DFT results

Compound  Symmetry  System  Theory  Remark  Result
Ge(100)-(2×1), with one OH and one H on each dimer, and every OH on the same side of the row  -  band of the umbrella of CH3 bonded to C (mixed with the wag of CH2 bonded to C and N; 3 modes per cell) at the reacting site after the step O-H* + Hf(NEtMe)4 → O-Hf(NEtMe)3* + HNEtMe, 1.3 nm² cell  r2SCAN+rVV10  the product may have lower forms  proportion of the band due to the named motion 57 %
H2O2 on CH3C/Rh(111) at a precoverage of 6.0 CH3C/nm²  -  slab cell with a surface area of 1.01 nm²  rev-vdW-DF2  -  d_min(O–Rh), adsorbate O to surface Rh 2.33 Å; r(O–H) within the adsorbate 1.00 Å; length of the O–O bond in the adsorbed state 1.49 Å
heavily doped InGaZnO4 (R3m) in which 1.4×10²¹ zirconium atoms per cm³ replace 11.1% of the zinc atoms  -  crystal with separate Ga and Zn layers, neutral dopants in a periodic supercell, undoped r2SCAN lattice parameters, without SOC  LAK on r2SCAN geometries  not checked against measurements  Fermi level position above the CBM (pristine host, same electron density, compensating jellium) 1.855 eV
zinc-blende gallium monophosphide  -  chlorine interstitial defect (Cl_i), most stable configuration on the diffusion path  HSE  a rival form or path lies close; not checked against measurements  lowest principal elastic dipole moment at charge +1 and EF = Ev (positive sign: defect expands the lattice) 7.1 eV; middle principal elastic dipole moment at charge +1, Fermi level at VBM (sign convention: positive expands the crystal) 7.2 eV; largest principal value of the elastic dipole tensor in charge state +1 with the Fermi level at the VBM (positive for lattice expansion) 25.3 eV
bare Ru(0001) surface  -  ordered monolayer of the alkyne C20H38 (R-C≡CH → RCC* + ½ H2, R = octadecyl), 3.97 × 10¹⁴ molecules/cm², 1 per cell  rev-vdW-DF2  not checked against measurements  monolayer formation energy per molecule from the uncoated substrate and the vapor (negative values favorable) -4.08 eV; area-normalized reaction energy with respect to the uncoated substrate and the vapor (negative values favorable) -16.2 eV/nm²; work function of the unfunctionalized surface 5.39 eV
O vacancy in the vicinity of the a-In3GaZn2O8/a-HfO2 interface  -  1.4 Å into the amorphous HfO2 from interface 2, total charge 0, reaction: the O vacancy + H2 → 2 H on its cations  r2SCAN + harmonic transition-state theory  one path at one site in one model; the H2 is bound to the site; the start is hardly a minimum; only H's modes are counted, with one too many at the saddle; no tunnelling; not checked against measurements  kf,H/kf,D at 125 °C 1.4; kf,H/kf,D at 400 °C 1.2
the gas-phase dissociation AcOEt → CH3CHOC(O)CH3 + H  -  parent molecule: ethyl acetate  CCSD(T)//ωB97X-D3(BJ)  not checked against measurements  bond dissociation energy at 0 K 4.15 eV
quartz (silicon(IV) oxide)  P3221  silicon-site platinum (Pt_Si)  DD-RSH-CAM  spin-orbit coupling matters here, and is left out; less sure for a partly filled d or f shell; the host's gap may be too wide  (2-/4-) transition level above the valence band 9.61 eV; (2-/4-) transition level below the conduction band 1.31 eV
beryllium- and tin-codoped wurtzite AlN, with 16.7% and 16.7% of cation sites occupied, respectively  -  0 GPa, Al32Be8Sn8N48 quasirandom supercell, single configuration  LDA  the same calculation in r2SCAN+rVV10 missed its lab check  electromechanical coupling coefficient k_t² 6.6 %
non-crystalline Ga-Zn oxide of metal composition Ga:Zn = 1:5  -  Zn atom (bonded to 4 O; to 5 O without the defect; 3.90 Å from the defect) at an O vacancy holding two H (charge +2; as one H on metal and a hydroxyl; the missing O was bonded to 2 Ga and 1 Zn; nearest metals Ga at 1.4 Å, Zn at 1.9 Å, Ga at 2.3 Å, Zn at 3.6 Å and Zn at 3.6 Å)  r²SCAN  such values missed their lab check; a learned potential made the glass; includes a lasting rearrangement of the glass  nuclear quadrupole coupling constant C_Q of ⁶⁷Zn 25.0 MHz; electric field gradient asymmetry parameter 0.53
face-centered cubic aluminium  -  -  rev-vdW-DF2  -  shortest Al-Al interatomic distance 2.859 Å
reaction AlCpI* → Al(Cp)* + I* on Al/Rh-terminated RhAl(110)  -  -  rev-vdW-DF2  the barrier may be far too high, as the path may not begin at the reactant's lowest pose  breaking Al-I bond distance at the TS 2.75 Å; modulus of the imaginary harmonic frequency of the transition structure on a rigid slab 27 cm-1; transition-state net Bader charge of the adsorbate 0.52 e; zero-point energy correction to the forward activation energy 0.00 eV